Calculated properties

We ran a calculation of effective masses (r²SCAN on HSE06's structure, without spin-orbit coupling) on trigonal Al2 As2 Cs2 O7 in P-3m1, trigonal and found that its average hole effective mass is 8.48 m_0, its DOS effective mass of electrons mde is 1.75 m_0, its lightest principal electron mass is 0.86 m_0, its electron effective mass in the heaviest direction is 1.36 m_0, its splitting between the lowest and next conduction bands at the conduction band minimum is 1.15 eV and its density of states effective mass of holes mdh is 17.88 m_0. When Ba2Si in Pnma is calculated with r²SCAN+rVV10, averaged at 300 K, the average hole effective mass is 0.43 m_0. We ran a calculation of effective masses (r²SCAN on HSE06's structure, without spin-orbit coupling) on monoclinic As5 Cu1 Ga2 Si2 in C2, monoclinic and found that its average hole effective mass is 0.43 m_0, its DOS effective mass of electrons mde is 0.27 m_0, its lightest principal electron mass is 0.16 m_0, its electron effective mass in the heaviest direction is 0.21 m_0, its splitting between the lowest and next conduction bands at the conduction band minimum is 0.22 eV and its density of states effective mass of holes mdh is 0.90 m_0. When tetragonal I5 Sn2 Tl1 in I4/mcm, tetragonal is calculated with r²SCAN+rVV10, averaged at 300 K, the average hole effective mass is 1.14 m_0. When rhombohedral Al1 S1 Si1 in R-3m, rhombohedral is calculated with a calculation of effective masses (r²SCAN on HSE06+D3's structure, without spin-orbit coupling), the average hole effective mass is 0.45 m_0, the DOS effective mass of electrons mde is 1.84 m_0, the lightest principal electron mass is 0.54 m_0, the electron effective mass in the heaviest direction is 0.68 m_0, the splitting between the lowest and next conduction bands at the conduction band minimum is 0.43 eV and the density of states effective mass of holes mdh is 1.78 m_0. We ran a calculation of effective masses (r²SCAN on HSE06's structure, without spin-orbit coupling) on monoclinic Mg1 O4 Te1 in P2/c, monoclinic and found that its average hole effective mass is 4.45 m_0, its DOS effective mass of electrons mde is 0.40 m_0, its lightest principal electron mass is 0.37 m_0, its electron effective mass in the heaviest direction is 0.49 m_0, its splitting between the lowest and next conduction bands at the conduction band minimum is 2.46 eV and its density of states effective mass of holes mdh is 6.03 m_0. When orthorhombic Ag1 Ga1 Se1 Te1 in Pna2_1, orthorhombic is calculated with r²SCAN+rVV10, averaged at 300 K, the average hole effective mass is 0.46 m_0. We ran r²SCAN+D4, averaged at 300 K on MoO3 in I4mm and found that its average hole effective mass is 1.56 m_0. When trigonal copper monoiodide (CuI) in P-3m1, trigonal is calculated with r²SCAN+D4, averaged at 300 K, the average hole effective mass is 2.30 m_0. Measurements on CuI (γ, F-43m) find a hole mass of 1.4 m_e. We ran r²SCAN+rVV10, averaged at 300 K on ScSeI in Pmmn and found that its average hole effective mass is 0.471 m_0. We ran r²SCAN+rVV10, averaged at 300 K on tetragonal C1 Li4 N2 S1 in P4/mmm, tetragonal and found that its average hole effective mass is 1.03 m_0. We ran r²SCAN+D4, averaged at 300 K on tetragonal Br2 Cd7 Se6 in P-4m2, tetragonal and found that its average hole effective mass is 1.04 m_0. We ran a calculation of effective masses (r²SCAN on HSE06's structure, without spin-orbit coupling) on double perovskite Sr2MgTeO6 in I4/m, tetragonal and found that its average hole effective mass is 1.92 m_0, its DOS effective mass of electrons mde is 0.44 m_0, its lightest principal electron mass is 0.42 m_0, its electron effective mass in the heaviest direction is 0.47 m_0, its splitting between the lowest and next conduction bands at the conduction band minimum is 2.52 eV and its density of states effective mass of holes mdh is 7.27 m_0. When K3OBr in Pm-3m is calculated with r²SCAN+rVV10, averaged at 300 K, the average hole effective mass is 1.83 m_0. We ran a calculation of effective masses (r²SCAN on HSE06+D3's structure, without spin-orbit coupling) on Rb2Te in Pnma and found that its average hole effective mass is 3.72 m_0, its DOS effective mass of electrons mde is 0.27 m_0, its lightest principal electron mass is 0.27 m_0, its electron effective mass in the heaviest direction is 0.29 m_0, its splitting between the lowest and next conduction bands at the conduction band minimum is 0.88 eV and its density of states effective mass of holes mdh is 3.70 m_0. We ran a calculation of effective masses (r²SCAN on HSE06+D3's structure, without spin-orbit coupling) on rhombohedral Ga1 Ge1 S1 in R-3m, rhombohedral and found that its average hole effective mass is 0.39 m_0, its DOS effective mass of electrons mde is 0.16 m_0, its lightest principal electron mass is 0.16 m_0, its electron effective mass in the heaviest direction is 0.18 m_0, its splitting between the lowest and next conduction bands at the conduction band minimum is 0.97 eV and its density of states effective mass of holes mdh is 1.62 m_0.